Simulation summary

DFT-r2SCAN gives strontium plumbate (space group No. 167) a density of 7.68 g/cm³, an energy above competing phases of 25 meV/atom and a cohesive energy of 4.54 eV/atom. In experiments on SrPbO3 (orthorhombic distorted perovskite, Pnma), the density is 7.79 g/cm³.
DFT-r2SCAN gives CdMgAgTlSe4 (space group No. 156) a density of 5.82 g/cm³, an energy above competing phases of 145 meV/atom and a cohesive energy of 2.77 eV/atom.
DFT-r2SCAN predicts that Si15C17 (space group No. 111) has a density of 3.24 g/cm³, an energy above competing phases of 99 meV/atom and a cohesive energy of 6.41 eV/atom.
DFT-r2SCAN gives Ti16Li8B40H2Cl (space group No. 166) a density of 3.51 g/cm³, an energy above competing phases of 31 meV/atom, a cohesive energy of 6.00 eV/atom and a states at Fermi level of 0.15 per eV per atom.
DFT-r2SCAN predicts that Al2MgCaLi2N4 (space group No. 2) has a density of 2.91 g/cm³, an energy above competing phases of 34 meV/atom and a cohesive energy of 4.48 eV/atom.
r2SCANh gives Ta16PdZn7O48 (space group No. 65) a density of 8.50 g/cm³.
DFT-r2SCAN predicts that BeSi4O9 (space group P42) has a density of 2.51 g/cm³, an energy above competing phases of 111 meV/atom and a cohesive energy of 6.34 eV/atom.
DFT-r2SCAN predicts that strontium digermanide (space group No. 141) has a density of 5.07 g/cm³, a cohesive energy of 3.72 eV/atom and a states at Fermi level of 0.363 per eV per atom.
r2SCAN+rVV10 gives MgBa2Li2Cs2F10 (space group No. 139) a density of 4.92 g/cm³, an energy above competing phases of 44 meV/atom and a cohesive energy of 4.79 eV/atom.
r2SCAN+rVV10 gives V3In2Cl8 (space group No. 12) a density of 3.47 g/cm³, an energy above competing phases of 30 meV/atom and a cohesive energy of 3.86 eV/atom.
DFT-r2SCAN predicts that Pt5Ba6Te11 (space group No. 12) has a density of 7.05 g/cm³, an energy above competing phases of 61 meV/atom, a cohesive energy of 4.25 eV/atom and a states at Fermi level of 0.28 per eV per atom.
DFT-r2SCAN gives Au2WV2C2 (space group No. 194) a density of 13.12 g/cm³, an energy above competing phases of 148 meV/atom, a cohesive energy of 5.84 eV/atom and a states at Fermi level of 0.45 per eV per atom.
r2SCAN+U gives MnLa2O4 (space group No. 138) a density of 6.39 g/cm³ and an energy above competing phases of 71 meV/atom.
DFT-r2SCAN gives GeSi2N4 (space group No. 6) a density of 3.98 g/cm³ and a cohesive energy of 5.50 eV/atom.
DFT-r2SCAN gives NiGeSb2 (space group No. 14) a density of 7.16 g/cm³, a cohesive energy of 3.50 eV/atom and a states at Fermi level of 0.074 per eV per atom.
r2SCAN+rVV10 gives PdCaAs (space group No. 109) a density of 5.78 g/cm³, an energy above competing phases of -24 meV/atom, a cohesive energy of 4.29 eV/atom and a states at Fermi level of 0.38 per eV per atom.
r2SCAN+rVV10 predicts that SnIn2HgP4 (space group No. 121) has a density of 5.52 g/cm³ and a cohesive energy of 3.14 eV/atom.
DFT-PBEsol gives Pd25V5Te8 (space group No. 87) a density of 9.14 g/cm³, an energy above competing phases of 87 meV/atom and a states at Fermi level of 0.54 per eV per atom.
DFT-HSE06 gives Al7TiV7BO28 (space group P1) a density of 3.58 g/cm³ and an energy above competing phases of 85 meV/atom.
r2SCAN+rVV10 predicts that Be2MgTe3 (space group No. 36) has a density of 4.58 g/cm³ and a cohesive energy of 3.47 eV/atom.
DFT-r2SCAN gives Sr4NaSiS4 (space group No. 117) (without spin polarization) a density of 3.25 g/cm³ and a cohesive energy of 4.41 eV/atom.
DFT-r2SCAN predicts that CrBa2S4 (space group No. 11) has a density of 3.93 g/cm³, an energy above competing phases of 24 meV/atom and a cohesive energy of 4.53 eV/atom.
DFT-r2SCAN predicts that VW2CoB3 (space group Cmcm) has a density of 12.31 g/cm³, an energy above competing phases of 6 meV/atom, a cohesive energy of 6.82 eV/atom and a states at Fermi level of 0.50 per eV per atom.
DFT-HSE06 predicts that RhAl7O12 (space group No. 2) has a density of 4.18 g/cm³ and an energy above competing phases of 31 meV/atom.